DFT results

compound & symmetry & case & method & remark & work function φ [eV] \\
\hline
MgZn2Al2 & I4/mmm & (100) surface, 9.7 Å film & DFT (LDA) & - & 4.2 \\
Ir2Ni(001) surface & Pnma, #62 & 15.8 Å slab & r2SCAN-L & - & 5.0 \\
HfTiMoCo(110) surface & F-43m, #216 & 8.8 Å slab & DFT-PBEsol & - & 4.4 \\
Fe2Co3Ga(10-10) surface & P-3m1, #164 & 6.9 Å slab & DFT-PBEsol & - & 4.6 \\
Mn4GaC2As(11-20) surface & P-6m2, #187 & 7.3 Å slab & DFT-r2SCAN & doubtful & 4.4 \\
ScZrRuGa & P4mm & (110) surface, 9.2 Å film & DFT-PBEsol & - & 4.1 \\
CaNi3Sb2(100) surface & C2/m, #12 & 7.1 Å slab & DFT-r2SCAN & - & 4.1 \\
Zr2PdH2 & - & (100) film, about 8 Å thick & DFT-PBEsol & - & 4.0 \\
LaScPt2Zn(100) surface & I-4m2, #119 & 4.1 Å slab & DFT-PBEsol & - & 3.4 \\
InGeS3 & - & cadmium atom occupying an indium lattice site (CdIn) in a sheet, 1/8 substitution & TM & - & 6.3 \\
SrNi2Ga2 & P4/nmm & (100) surface, 8.4 Å film & OFR2 & - & 3.5 \\
V3W(110) surface & Fm-3m, #225 & 6.4 Å slab & DFT-r2SCAN & - & 4.9 \\
BaBi3(111) surface & Pm-3m, #221 & 5.8 Å slab & DFT-PBEsol & - & 3.3 \\
Pd2CuSn4 & R-3m & (10-11) surface, 11.0 Å film & DFT-PBEsol & - & 4.4 \\
CoPdCuSn(11-20) surface & P3m1, #156 & 5.8 Å slab & DFT-HSE06 & - & 4.4 \\
MgB(11-20) surface & R-3m, #166 & 7.8 Å slab & vdW-DF3-opt1 & - & 4.1 \\
Au6AgIn3 & P21/m & (100) surface, 8.2 Å film & DFT-HSE06 & - & 4.3 \\
Mg2Cu3P(10-10) surface & P63/mmc, #194 & 12.9 Å slab & DFT-HSE06 & - & 3.7 \\
Sr2NiCu3Si2 & P3m1 & (11-20) surface, 6.1 Å film & WC & - & 2.9 \\
ScAu3(001) surface & Pmmn, #59 & 10.0 Å slab & DFT (LDA) & - & 4.8 \\
BaSc2As2(101) surface & I4/mmm, #139 & 12.5 Å slab & DFT-r2SCAN & - & 3.1 \\
LaPtGa2 & - & (001)-oriented film, thickness: approx. 9 Å, indexing: ordered cell, substitution: Al for outermost Ga & HISS & - & 4.0 \\
half-Heusler MnRhSb(110) surface & - & 8.5 Å slab & DFT-PBEsol & - & 4.6 \\
Pd4Au3Sn2(010) surface & C2/m, #12 & 4.1 Å slab & HISS & - & 4.9 \\
Mn2VS4(001) surface & C2/m, #12 & 10.4 Å slab & DFT-PBEsol & - & 5.2 \\
CeTeCl & - & (001)-oriented film, thickness of about 8 Å, with substitution of the outermost Te by Se & TASK & - & 4.9 \\
RuRh3(100) surface & I4/mmm, #139 & 3.8 Å slab & DFT-PBEsol & - & 5.2 \\
Sc5As4S & I4/m & (100) surface, 8.5 Å film & DFT-r2SCAN & - & 3.8 \\
Y2CoZn(110) surface & P4/mmm, #123 & 7.2 Å slab & HSEsol & doubtful & 3.4 \\
SrCd2 & - & (110)-oriented film, thickness of about 11 Å, with substitution of the outermost Cd by Zn & DFT-r2SCAN & - & 3.1 \\
delta-Pd2Al3(11-20) surface & - & 6.3 Å slab & DFT (LDA) & - & 4.8 \\
TiNiSb(110) surface & F-43m, #216 & 8.3 Å slab & v2-sregTM & - & 4.4 \\